Computed values

PET-OMat-S (machine-learned potential) predicts that TaMoNiAl<sub>9</sub> (R3) has a mean atomic volume of 15 Å³ per atom.

r2SCAN predicts that CuIn<sub>5</sub> (Cmmm) has a mean atomic volume of 23 Å³ per atom.

r2SCAN predicts that Fe<sub>4</sub>MnPdPt<sub>4</sub>Ni<sub>2</sub> (P4mm) has a mean atomic volume of 13 Å³ per atom.

PBEsol predicts that tetragonal GdNbO<sub>4</sub> (+1.2% biaxial strain in the (001) plane) has a mean atomic volume of 13 Å³ per atom.